{"compound": "(100) orthorhombic HfTiN surface", "space_group": "Cmmm, No. 65", "system": "film thickness 13.9 Å", "method": "DFT-PBEsol", "average nearest-neighbor distance [Å]": 2.109, "height difference between the highest and lowest nuclei in the film [Å]": 12.93, "min. internuclear distance [Å]": 1.998}